Simulation summary

1. hydroxylated (-111) face of monoclinic-phase HfO2 bearing 2.3 terminal and 2.3 bridging OH groups per square nanometer, F atom (in C2F3O2; bonded to C; one of 3 alike) of the adsorbed product of the step OH* + CF3COOH → O2CCF3* + H2O, adsorbed at an areal density of 0.76/nm²: r2SCAN ΔSCF on r2SCAN+rVV10 geometries (remark: its lab check passed, but had no case like this; the product may have lower forms) F 1s core ionization energy (relative to the vacuum level of the surface with no adsorbate, calibrated using one experimental peak) 693.46 eV
2. amorphous Al2O3 surface with F at an areal density of 7.2 atoms/nm², F atom (bonded to Al of the surface) of intact adsorbed ClF3, adsorbed at an areal density of 0.90/nm²: r2SCAN ΔSCF on r2SCAN+rVV10 geometries (remark: its lab check passed, but had no case like this; one small patch, and a learned potential made the glass; the surface is metastable, as it has a lower form; partly dissociated, with a bond stretched by over 18%; a bond of the surface opens) F 1s core ionization energy (relative to the vacuum level of the surface with no adsorbate, calibrated using one experimental peak) 691.96 eV
3. α-cristobalite SiO2(101) with 4.9 single silanols per nm², F atom (in CF2; bonded to C; one of 2 alike) of reacted CF2 (turned into CHF2O (with OH from the slab, on Si)), coverage 0.61 per nm²: HSE06 ΔSCF on r2SCAN+rVV10 geometries (remark: its lab check passed, but had no case like this; other products may be lower) F 1s core ionization energy (relative to the vacuum level of the surface with no adsorbate, calibrated using one experimental peak) 692.46 eV